Calculated properties

GAM predicts that titanium incorporated on the yttrium sublattice (Ti<sub>Y</sub>) in double perovskite Ba<sub>2</sub>YSbO<sub>6</sub> (space group Fm-3m) (1 out of 4) has a theoretical E<sub>LUMO</sub> − E<sub>HOMO</sub> of 0.113 eV.